## Ga6N5As (Cm), neutral gallium vacancy (V_{Ga}) (site 2 of 6), 24-atom supercell
DFT (r2SCAN) results
maximum host-atom displacement Δr_max: 2.889 Å

## indium gallium arsenide (In5Ga3As8) (Pmm2), sulfur-for-arsenic substitution (S_{As}) (site 1 of 6), site fraction 1/16
DFT (r2SCAN) results
remark: doubtful
substitution energy E_sub: 0.11 eV

## BaMg6Al2 (P4/mmm)
r²SCAN+SOC results
remark: doubtful: it includes the strain energy of another functional's geometry
ΔH_f: -0.09 eV atom⁻¹

## GaInAsSb (P222_1), selenium-for-antimony substitution (Se_{Sb}), site fraction 1/8
SevenNet-0 (machine-learned potential) results
substitution energy E_sub: -0.78 eV

## intermetallic Ti2ZnAl3(10-10) (P6_3/mmc), 8.9 Å slab
DFT (r2SCAN) results
workfunction: 4.19 eV

## Y3Rh3In2 (P63/mcm), Sn substituting for In, 1 in 8
DFT-PBEsol results
average DOS within approximately ±0.4 eV of the Fermi level: 0.656 states/eV per atom

## TaNbP2 (Pc), O substituting for P (next to 1 Nb and 5 Ta), 1 in 16
r²SCAN+D3(BJ)-ATM results
remark: doubtful: it includes the strain energy of another functional's geometry
substitution energy E_sub: -0.09 eV

## thortveitite-type Sc2Ge2O7(1 1 0), 5.1 Å slab
DFT (r2SCAN) results
ionization potential: 7.49 eV

## YCu6Ge2 (P4/mmm), neutral Cu-on-Ge antisite, 36-atom cell, from the pure elements
PET-MAD-S 1.6 (machine-learned potential) results
formation energy E_f: 0.64 eV

## BaCoF6 (R-3m), (11-20) surface, 7.3 Å film
hybrid DFT (HSE06) results
highest spin moment of any atom: 3.576 μB

## hafnium titanium sulfide (HfTi4S10) (P-3m1), neutral sulfur vacancy (V_{S}) (site 5 of 5), 45-atom supercell, referenced to the pure elements
SOGGA results
remark: doubtful: it includes the strain energy of another functional's geometry
formation energy E_f: 3.66 eV

## intermetallic NbMoCo5Pt (P1)
PET-OMat-S (machine-learned potential) results
shear modulus (VRH average): 117.7 GPa
modulus of elasticity (Hill average): 300.6 GPa
highest phonon frequency at q = 0 for the cell used in the calculation: 277.5 cm⁻¹
ν_H: 0.277
polycrystalline longitudinal elastic wave velocity v_l: 5.819 km/s
polycrystalline transverse sound velocity: 3.232 km/s

## InAl5SbAs5 (Pm)
DFT (r2SCAN) results
calculated band-gap energy: 1.28 eV

## rubidium europium sulfide (RbEuS2) (R-3m), arsenic-for-sulfur substitution (As_{S}), site fraction 1/14
rMS-RPBEl results
remark: doubtful: it includes the strain energy of another functional's geometry
substitution energy E_sub: 2.29 eV

## intermetallic BaCa2Mg9 (C2/m), tin-for-magnesium substitution (Sn_{Mg}) (site 2 of 3), site fraction 1/27
optPBE-vdW results
average DOS within approximately ±0.4 eV of the Fermi level: 0.627 states/eV per atom

## Ta2Se, neutral Ta vacancy (14-fold site) in a sheet, 54-atom cell
r²SCAN+SOC results
remark: doubtful
workfunction: 3.80 eV

## D024 Pt3Ti (P6_3/mmc), lutetium-for-titanium substitution (Lu_{Ti}) (site 2 of 2), site fraction 1/8
r²SCAN+SOC results
average DOS within approximately ±0.4 eV of the Fermi level: 0.449 states/eV per atom

## intermetallic HfAuAg, (110) film, about 8 Å thick, with mercury in place of the outermost silver
DFT (r2SCAN) results
workfunction: 4.44 eV

## hexagonal FeGe, ruthenium-for-iron substitution (Ru_{Fe}), site fraction 1/18
hybrid DFT (HSE06) results
average DOS within approximately ±0.4 eV of the Fermi level: 0.338 states/eV per atom
spin polarization P close to the Fermi level: 5.03 %
net spin magnetic moment per cell: 41.45 μB
highest spin moment of any atom: 2.690 μB

## CsCl2 (C2/m), (010) surface, 9.4 Å film
DFT-PBEsol results
calculated band-gap energy: 1.92 eV

## D019 Mn3Ge
r²SCAN+rVV10 results
average DOS within approximately ±0.4 eV of the Fermi level: 0.627 states/eV per atom
spin polarization P close to the Fermi level: -22.85 %
highest spin moment of any atom: 3.384 μB
experimental value: ordered moment = 2.4 μB (D0_19, for Mn, 77 K, composition Mn3.4Ge)

## intermetallic CaAuBi2 (P4/nmm)
r²SCAN+SOC results
average volume per atom: 27.1 Å^3/atom

## intermetallic CoNiCu3Al5 (P4mm), neutral aluminum-on-cobalt antisite defect (Al_{Co}), 40-atom supercell
r²SCAN+rVV10 results
average DOS within approximately ±0.4 eV of the Fermi level: 0.207 states/eV per atom
spin polarization P close to the Fermi level: -5.86 %
net spin magnetic moment per cell: 1.494 μB
highest spin moment of any atom: 0.859 μB

## intermetallic Y2Rh3PdIn2 (P3m1)
DFT (r2SCAN) results
average DOS within approximately ±0.4 eV of the Fermi level: 0.576 states/eV per atom